DFT results

- MgZnCd2O4 (P-4m2), 2 + 2 superlattice: WC computed band gap E_g 0.38 eV
- orthorhombic VGeO4 (Cmmm), superlattice with 1/1 periodicity: DFT-PBEsol magnetization M 0.16 Bohr magnetons per atom
- LaYH2O4 (Pm), 1 + 1 superlattice: DFT-r2SCAN average bond length from La to its 7 closest atoms 2.472 Å, average bond length from Y to its 7 closest atoms 2.366 Å
- PtSe2, 2D sheet: DFT-PBE conduction band minimum below the vacuum level 4.16 eV